Calculated properties

InB3P2As2 [Amm2, orthorhombic], neutral As vacancy (V_As), calculated in a cell of 72 atoms by hybrid DFT (HSE06) → DOS near EF (about ±0.4 eV) 0.068 states/eV per atom